Crystal & System & Theory & Remark & Ti 2p3/2 core-electron binding energy (CEBE) from E_F on a scale anchored to one measured line [eV] \\
\hline
bare C54-TiSi2(001) & surface Ti atom (bonded to 8 Si, and to Cl and Zr of the adsorbate; level with the adsorbate-free surface's top heavy atom; one of 2 alike) beside intact adsorbed ZrCl4, coverage 0.64 per nm² & RPBE ΔSCF on r2SCAN+rVV10 geometries & its lab check passed, but had no case like this; the thin slab distorts; the surface is metastable, as it has a lower form; partly dissociated, with a bond stretched by over 18%; its calibration, in a metal, may not carry over & 453.95 \\
TiN(111), with a full layer of O in the places of the next N & surface Ti atom (bonded to 6 N; 3.4 Å below the surface's top heavy atom; one of 12 alike) & r2SCAN ΔSCF on r2SCAN+rVV10 geometries & its lab check passed, but had no case like this; an idealized termination; its calibration, in a metal, may not carry over & 454.65 \\